Calculated properties

Ta5Mo2 (C2/m) was studied in DFT (r2SCAN), where its maximum ρλ over the transport axes equals 13.6 ×10⁻¹⁶ Ω m².
LaCo2Al3 (Cmcm) was studied in DFT (r2SCAN), where its maximum ρλ over the transport axes equals 98.1 ×10⁻¹⁶ Ω m².